Simulation summary

Task: estimate the DFT (r2SCAN) result for monoclinic Sn2Mg2PAs3 (No. 6) (remark: doubtful: the gap is so narrow that the bands may be crossed or inverted).
Answer: computed band gap E_g 0.04 eV